Simulation summary

When the substitutional Mo-F pair (both on Cu sites) in cubic Cu (space group #225) (108-site supercell, 4.58 Å apart, on lattice sites 4.37 Å apart, sharing no host neighbours) is calculated with PBEsol on rescaled r2SCAN geometries (remark: the same calculation in r2SCAN missed its lab check on indium's pairs in Cu and Ag), the binding energy (positive for attraction) is 0.071 eV.